First-principles data

[r2SCAN meta-GGA] NiPdTe [P4/nmm], (100) face, spin-paired calculation: work function = 4.70 eV
[r2SCAN meta-GGA] ZrTiC₂ [C2/m], (101) face: work function = 4.26 eV
[r2SCAN meta-GGA] Mn3Pd5Sn2 [R-3m], (0001) surface: work function = 3.85 eV
[r2SCAN meta-GGA] Zr4PtGa [I422], (111) surface: work function = 3.78 eV
[r2SCAN+rVV10] Zr₃Si [P4₂/n], (001) face: work function = 3.87 eV
[r2SCAN+rVV10] Nb₂PdTe₆ [C2/m], (40-3) face: work function = 4.95 eV
[r2SCAN meta-GGA] YPt₈P₂ [C2/m], (111) face: work function = 4.75 eV
[r2SCAN+rVV10] La₅As₄Se [Immm], (105) face: work function = 3.09 eV